Calculated properties

Formula	Space group	Method	Result
ULiN2	I41/amd	DFT-LDA	calculated bandgap 0.0 eV
HgAgLiBr4	I-4	r²SCAN	hole effective mass (harmonic mean over directions) 0.931 mₑ; G_VRH 4.04 GPa; Hill-averaged Young's modulus 11.05 GPa; second-order elastic constant C11 17.53 GPa; second-order elastic constant C12 12.50 GPa; second-order elastic constant C13 12.50 GPa